First-principles data

| formula | case | method | remark | closest Al···O contact, Al of the molecule to O of an inhibitor [Å] | h(Al) of the precursor above the uppermost heavy atom of the unperturbed layer [Å] | net Bader charge of the adsorbed molecule [e] |
|---|---|---|---|---|---|---|
| amorphous SiO2 with 4.1 OH per nm² | trimethylaluminium adsorbed on a full inhibitor layer of acetic acid (bound by AcOH + OH* → C2H3O2* + H2O; 3.4 per nm²), 1.45 nm² cell | r2SCAN+rVV10 | one patch of a glass that a learned potential made; the slab has a lower form | 1.94 | 0.4 | 0.02 |